Computed values

| Crystal | Symmetry | Theory | Result |
|---|---|---|---|
| SnC₅ONH₄SCl | P1̄, No. 2 | r2SCAN+rVV10 | principal component of the electric field gradient at the nitrogen site 5.90 ×10²¹ V/m²; η of the EFG at N 0.68; N quadrupolar coupling magnitude 2.91 MHz; frequency of the uppermost N NQR line 2.68 MHz; principal component of the electric field gradient at the tin site -24.8 ×10²¹ V/m²; η of the EFG at Sn 0.36 |
| W5N6 | P63/mcm | DFT (r2SCAN) | principal component of the electric field gradient at the nitrogen site -1.37 ×10²¹ V/m²; η of the EFG at N 0.58; N quadrupolar coupling magnitude 0.678 MHz; frequency of the uppermost N NQR line 0.606 MHz |
| YSrON | Pbcm, No. 57 | DFT (r2SCAN) | principal component of the electric field gradient at the oxygen site -1.36 ×10²¹ V/m²; η of the EFG at O 0.43; O quadrupolar coupling magnitude 0.842 MHz; frequency of the uppermost O NQR line 0.244 MHz; principal component of the electric field gradient at the nitrogen site 0.87 ×10²¹ V/m²; η of the EFG at N 0.75 |
| ordered AgGaTe₀.₅Se₁.₅ | C2, No. 5 | r2SCAN+rVV10 | principal component of the electric field gradient at the silver site 4.25 ×10²¹ V/m²; η of the EFG at Ag 0.26; principal component of the electric field gradient at the gallium site -0.21 ×10²¹ V/m²; η of the EFG at Ga 0.71; Ga quadrupolar coupling magnitude 0.870 MHz; frequency of the uppermost Ga NQR line 0.470 MHz |
| Zr₂Sc₆La | P6̄m2, No. 187 | DFT (r2SCAN) | principal component of the electric field gradient at the lanthanum site -22.0 ×10²¹ V/m²; η of the EFG at La 0.00; La quadrupolar coupling magnitude 110 MHz; frequency of the uppermost La NQR line 23.5 MHz; principal component of the electric field gradient at the zirconium site 8.87 ×10²¹ V/m²; η of the EFG at Zr 0.00 |
| NbNaRb₂Se₄ | Fddd, No. 70 | r2SCAN+rVV10 | principal component of the electric field gradient at the selenium site -1.31 ×10²¹ V/m²; η of the EFG at Se 0.86 |
| MnPd2Au6 | C2/m | DFT (r2SCAN) | principal component of the electric field gradient at the manganese site -0.72 ×10²¹ V/m²; η of the EFG at Mn 0.92; Mn quadrupolar coupling magnitude 5.71 MHz; frequency of the uppermost Mn NQR line 1.53 MHz; principal component of the electric field gradient at the palladium site -2.75 ×10²¹ V/m²; η of the EFG at Pd 0.09 |
| CsP₃O₈ | P3̄, No. 147 | DFT (r2SCAN) | principal component of the electric field gradient at the cesium site 1.62 ×10²¹ V/m²; η of the EFG at Cs 0.00; Cs quadrupolar coupling magnitude 0.134 MHz; frequency of the uppermost Cs NQR line 0.029 MHz |
| ordered SrMg₀.₈Zn₀.₂ | P4/mmm, No. 123 | DFT (r2SCAN) | principal component of the electric field gradient at the zinc site -0.07 ×10²¹ V/m²; η of the EFG at Zn 0.00; Zn quadrupolar coupling magnitude 0.204 MHz; frequency of the uppermost Zn NQR line 0.061 MHz |
| RuSr₃C₄ | C2/m, No. 12 | DFT (r2SCAN) | principal component of the electric field gradient at the ruthenium site -28.6 ×10²¹ V/m²; η of the EFG at Ru 0.19; Ru quadrupolar coupling magnitude 318 MHz; frequency of the uppermost Ru NQR line 94.7 MHz |
| Sn₂CuRhLa | P2₁/m, No. 11 | DFT (r2SCAN) | principal component of the electric field gradient at the copper site -0.64 ×10²¹ V/m²; η of the EFG at Cu 0.63; Cu quadrupolar coupling magnitude 3.43 MHz; frequency of the uppermost Cu NQR line 1.82 MHz |
| PdNb3S6 | P6322 | DFT (r2SCAN) | principal component of the electric field gradient at the sulfur site 5.82 ×10²¹ V/m²; η of the EFG at S 0.45; S quadrupolar coupling magnitude 9.77 MHz; frequency of the uppermost S NQR line 5.05 MHz |
| Ga₂ZnTe₂Se₂ | C2, No. 5 | r2SCAN+rVV10 | principal component of the electric field gradient at the selenium site -20.4 ×10²¹ V/m²; η of the EFG at Se 0.46 |
| KLa2CuS4 | Cmcm | r2SCAN+rVV10 | principal component of the electric field gradient at the potassium site 0.61 ×10²¹ V/m²; η of the EFG at K 0.62; K quadrupolar coupling magnitude 0.888 MHz; frequency of the uppermost K NQR line 0.472 MHz; principal component of the electric field gradient at the lanthanum site 1.52 ×10²¹ V/m²; η of the EFG at La 0.14 |
| C₅H₄AgF₃N₂O₃S | C2/c, No. 15 | r2SCAN+rVV10 | principal component of the electric field gradient at the silver site -16.1 ×10²¹ V/m²; η of the EFG at Ag 0.41; principal component of the electric field gradient at the sulfur site 2.31 ×10²¹ V/m²; η of the EFG at S 0.62; S quadrupolar coupling magnitude 3.87 MHz; frequency of the uppermost S NQR line 2.06 MHz |
| Ni₃Cr₄Sc₂C₃ | C2/c, No. 15 | DFT (r2SCAN) | principal component of the electric field gradient at the scandium site 1.94 ×10²¹ V/m²; η of the EFG at Sc 0.43; Sc quadrupolar coupling magnitude 10.3 MHz; frequency of the uppermost Sc NQR line 2.17 MHz |
| Bi₂La₆Sb₃Te | C2/m, No. 12 | r2SCAN+rVV10 | principal component of the electric field gradient at the bismuth site 1.69 ×10²¹ V/m²; η of the EFG at Bi 0.23; Bi quadrupolar coupling magnitude 17.2 MHz; frequency of the uppermost Bi NQR line 2.86 MHz; principal component of the electric field gradient at the tellurium site -1.49 ×10²¹ V/m²; η of the EFG at Te 0.90 |
| VFe5Rh6 | P2/m | DFT (r2SCAN) | principal component of the electric field gradient at the vanadium site -2.47 ×10²¹ V/m²; η of the EFG at V 0.16; V quadrupolar coupling magnitude 3.11 MHz; frequency of the uppermost V NQR line 0.664 MHz |
| Ga₇RhBa₂ | P4̄m2, No. 115 | DFT (r2SCAN) | principal component of the electric field gradient at the barium site -1.17 ×10²¹ V/m²; η of the EFG at Ba 0.27; Ba quadrupolar coupling magnitude 6.69 MHz; frequency of the uppermost Ba NQR line 3.39 MHz; principal component of the electric field gradient at the rhodium site 6.07 ×10²¹ V/m²; η of the EFG at Rh 0.00 |
| CsPaI6 | R-3m | r2SCAN+rVV10 | principal component of the electric field gradient at the iodine site 13.7 ×10²¹ V/m²; η of the EFG at I 0.47; I quadrupolar coupling magnitude 229 MHz; frequency of the uppermost I NQR line 65.9 MHz |
| CoTi5N6 | C2/m | DFT (r2SCAN) | principal component of the electric field gradient at the cobalt site 2.87 ×10²¹ V/m²; η of the EFG at Co 0.21; Co quadrupolar coupling magnitude 29.2 MHz; frequency of the uppermost Co NQR line 6.22 MHz |
| AlTlRb₂Sb₂ | Ibam, No. 72 | r2SCAN+rVV10 | principal component of the electric field gradient at the rubidium site -1.96 ×10²¹ V/m²; η of the EFG at Rb 0.19; Rb quadrupolar coupling magnitude 6.33 MHz; frequency of the uppermost Rb NQR line 3.18 MHz; principal component of the electric field gradient at the thallium site 6.18 ×10²¹ V/m²; η of the EFG at Tl 0.59 |
| Nb₅SrO₁₃ | Pbcm, No. 57 | DFT (r2SCAN) | principal component of the electric field gradient at the strontium site 10.4 ×10²¹ V/m²; η of the EFG at Sr 0.76; Sr quadrupolar coupling magnitude 76.7 MHz; frequency of the uppermost Sr NQR line 12.2 MHz |
| Zn₉Mg₂Ca₃ | Immm, No. 71 | DFT (r2SCAN) | principal component of the electric field gradient at the magnesium site 0.74 ×10²¹ V/m²; η of the EFG at Mg 0.74; Mg quadrupolar coupling magnitude 3.57 MHz; frequency of the uppermost Mg NQR line 0.986 MHz |
| BiYS | P4/nmm, No. 129 | r2SCAN+rVV10 | principal component of the electric field gradient at the yttrium site 2.89 ×10²¹ V/m²; η of the EFG at Y 0.00; principal component of the electric field gradient at the bismuth site -76.3 ×10²¹ V/m²; η of the EFG at Bi 0.00; Bi quadrupolar coupling magnitude 779 MHz; frequency of the uppermost Bi NQR line 130 MHz |
| Ga₂Co₂Ba | Fddd, No. 70 | DFT (r2SCAN) | principal component of the electric field gradient at the barium site 9.69 ×10²¹ V/m²; η of the EFG at Ba 0.59; Ba quadrupolar coupling magnitude 55.3 MHz; frequency of the uppermost Ba NQR line 29.2 MHz; principal component of the electric field gradient at the cobalt site -3.32 ×10²¹ V/m²; η of the EFG at Co 0.80 |
| SnIn₂PtIr₂Y₃ | Amm2, No. 38 | DFT (r2SCAN) | principal component of the electric field gradient at the indium site 3.54 ×10²¹ V/m²; η of the EFG at In 0.29; In quadrupolar coupling magnitude 66.1 MHz; frequency of the uppermost In NQR line 10.9 MHz; principal component of the electric field gradient at the tin site -7.83 ×10²¹ V/m²; η of the EFG at Sn 0.72 |
| Bi₅In₂Ca | I4/mmm, No. 139 | r2SCAN+rVV10 | principal component of the electric field gradient at the calcium site -0.37 ×10²¹ V/m²; η of the EFG at Ca 0.00; Ca quadrupolar coupling magnitude 0.363 MHz; frequency of the uppermost Ca NQR line 0.078 MHz; principal component of the electric field gradient at the indium site 2.06 ×10²¹ V/m²; η of the EFG at In 0.76 |
| C₁₀H₈Cl₂N₂S₂Sn | C2/c, No. 15 | r2SCAN+rVV10 | principal component of the electric field gradient at the nitrogen site -3.99 ×10²¹ V/m²; η of the EFG at N 0.60; N quadrupolar coupling magnitude 1.97 MHz; frequency of the uppermost N NQR line 1.77 MHz; principal component of the electric field gradient at the tin site -8.36 ×10²¹ V/m²; η of the EFG at Sn 0.07 |
| La4ScTe7 | Cm | r2SCAN+rVV10 | principal component of the electric field gradient at the scandium site 0.17 ×10²¹ V/m²; η of the EFG at Sc 0.57; Sc quadrupolar coupling magnitude 0.910 MHz; frequency of the uppermost Sc NQR line 0.188 MHz |
| Ga₂Rh₂Sr | Fddd, No. 70 | DFT (r2SCAN) | principal component of the electric field gradient at the gallium site 12.7 ×10²¹ V/m²; η of the EFG at Ga 0.75; Ga quadrupolar coupling magnitude 52.5 MHz; frequency of the uppermost Ga NQR line 28.6 MHz |
| Bi₃Pd₄Sr₂ | Cmce, No. 64 | DFT (r2SCAN) | principal component of the electric field gradient at the strontium site 3.31 ×10²¹ V/m²; η of the EFG at Sr 0.12; Sr quadrupolar coupling magnitude 24.4 MHz; frequency of the uppermost Sr NQR line 4.07 MHz |